Calculated properties

fluorite-type cobalt disilicide (Fm-3m, no. 225), (001)-plane biaxial strain: -1.5% by AM05 => N(E) within ~0.2 eV of EF 0.336 states/eV per atom, average band velocity magnitude at EF 7.551 10⁵ m/s, strain energy per atom 4.289 meV/atom, average in-plane normal stress (+ tensile, − compressive) -3.639 GPa
ordered Sn₀.₁₂₅Si₀.₈₇₅ (Cm, no. 8) by DFT (PBEsol) => volume per atom 21.5 Å^3/atom